Calculated properties

With PBE, we obtain for ordered Cs$_{0.5}$Rb$_{0.5}$Cl$_4$ [Pc, monoclinic] (+1.5% biaxial (100) strain at constant perpendicular cell length) (remark: doubtful) a minimum first-shell coordination distance d$_{min}$ of Cs of 3.517 Å.